DFT results

Pd2SbSr (Pna2_1) was studied in DFT-r2SCAN, where its plasma energy equals 2.33 eV, its RMS Fermi velocity equals 4.32 ×10⁵ m/s, its ρ_0 × λ equals 42.4 ×10⁻¹⁶ Ω m², its minimum unscreened plasma frequency equals 1.60 eV, its maximum plasma energy ħω_p equals 3.07 eV and its ρλ product along the best axis equals 26.2 ×10⁻¹⁶ Ω m².
YScRhIr (F-43m) was studied in DFT-r2SCAN, where its plasma energy equals 3.89 eV, its RMS Fermi velocity equals 5.73 ×10⁵ m/s and its ρ_0 × λ equals 20.1 ×10⁻¹⁶ Ω m².
Within DFT-r2SCAN, InIr2Y5 (I4/mcm) is found to have a plasma energy of 2.31 eV, an RMS Fermi velocity of 2.43 ×10⁵ m/s, a ρ_0 × λ of 24.7 ×10⁻¹⁶ Ω m² and a current spin polarization of -7 %.
PSe3Y4 (I4/mmm) was studied in DFT-r2SCAN, where its plasma energy equals 4.97 eV, its RMS Fermi velocity equals 7.84 ×10⁵ m/s, its ρ_0 × λ equals 16.5 ×10⁻¹⁶ Ω m², its minimum unscreened plasma frequency equals 3.14 eV, its maximum plasma energy ħω_p equals 5.67 eV and its ρλ product along the best axis equals 12.9 ×10⁻¹⁶ Ω m².